r²SCAN+rVV10 predicts that the Co(CO)$_{3}$(NO)/C54-TiSi$_{2}$(001) adsorption system with a bare substrate (molecular adsorption, coverage 0.64 nm⁻²) (remark: partly dissociated, with a bond stretched by over 18%; the thin slab distorts; the surface is metastable, as it has a lower form; at best metastable, as a reacted form is lower in r2SCAN+rVV10) has a shortest bond from adsorbate O to surface Ti of 2.07 Å, a shortest bond from adsorbate C to surface Ti of 2.28 Å, a shortest bond from adsorbate Co to surface Si of 2.30 Å, a shortest bond from adsorbate N to surface Ti of 2.04 Å, a shortest bond from adsorbate C to surface Si of 1.96 Å and a shortest bond from adsorbate O to surface Si of 1.85 Å.
vdW-DF2 predicts that SiMe3(OMe) adsorbed on TiN(111), with a full layer of O in the places of the next N (molecular adsorption, coverage 1.08 nm⁻²) (remark: an idealized termination; a bond of the surface opens) has a shortest bond from adsorbate O to surface Ti of 2.07 Å.
r²SCAN+rVV10 gives CF3COOH adsorbed on bare anatase TiO2(101) (coverage 0.86 per nm², intact) a shortest bond from adsorbate O to surface Ti of 2.14 Å, a minimum H···O distance of the O–H···O hydrogen bonds donated by the adsorbate of 1.45 Å, a largest-magnitude change in O-H bond length on adsorption (signed) of 0.082 Å, a largest-magnitude change in C-O bond length on adsorption (signed) of -0.057 Å and a largest-magnitude change in C-F bond length on adsorption (signed) of -0.013 Å.